r²SCAN+U gives TcCuO4 (P3_121, #152) a shear modulus of 5 GPa and a modulus of elasticity in tension of 12 GPa.